Simulation summary

| Compound | System | Method | Remark | Result |
|---|---|---|---|---|
| amorphous SiO2 with 4.1 OH per nm² | band of the N-C stretch of CH3 bonded to N (mixed with the N-C stretch of CH2 bonded to C and N; one mode per cell) at the reacting site before the step O-H* + (O)2Hf(NEtMe)2* → (O)3Hf(NEtMe)* + HNEtMe (earlier: Hf(NEtMe)4 binds at O-H and loses NEtMe as HNEtMe, then the grafted group loses NEtMe as HNEtMe to another O-H), 1.5 nm² cell | rev-vdW-DF2 | one small patch, and a learned potential made the glass | bond length averaged over the stretching bonds 1.456 angstrom |
| otherwise H-terminated Si(110) | band of the Si-H stretch of SiH2 bonded to Cl and Ge (the lower in wavenumber of 2 such; one mode per cell) at the reacting site after the step SiH2Cl2(g) → SiH2Cl* + Cl* (at two bonded surface atoms (bare Si and bare Ge)), 1.3 nm² cell | rev-vdW-DF2 | the product may have lower forms | bond length averaged over the stretching bonds 1.496 angstrom |
| β-Si3N4(0001) functionalized with NH2 at 6.0/nm² and NH at 6.0/nm² | band of the N-H stretch of NH bonded to two Si (one mode per cell) at the reacting site after the step N-H* + HfCl4 → N-HfCl3* + HCl, 1.5 nm² cell | r2SCAN+rVV10 | the product may have lower forms | bond length averaged over the stretching bonds 1.013 angstrom; longitudinal interatomic force constant (Cartesian IFC) of the bond 41.1 eV/Å² |